Computed values

Task: estimate the DFT (PBEsol) result for the (100) surface of Ti6Ni2N [C2/m] (15.1 Å film).
Answer: calculated band gap 0.00 eV